{"formula": "ZrSeS", "sg": "P-3m1", "xc": "rev-vdW-DF2", "net moment [μB per atom]": 0.0}
{"formula": "Ca2Pd6P3", "sg": "P-62m", "xc": "DFT (r2SCAN)", "net moment [μB per atom]": 0.0}